DFT results

HSE06 hybrid DFT gives orthorhombic BaF6PbSr [Imm2, No. 44] (remark: doubtful: it includes the strain energy of another functional's geometry) an energy of mixing ΔE_mix (reference states: Ba2PbF6 and Sr2PbF6, both in space group Immm) of 5.382 meV atom⁻¹.